Computed values

crystal  space group  theory  remark  formation energy from the elements [eV/atom]
Cu6ZnBi  #25  PET-OMat-S (machine-learned potential)  doubtful: it relaxed to a cell whose proportions differ from the given one's by over 8%  0.10